Simulation summary

## Li2SrSnTe4 [I-42m]
MACE-MPA-0 (machine-learned potential) results
average volume per atom: 32.7 Å³ per atom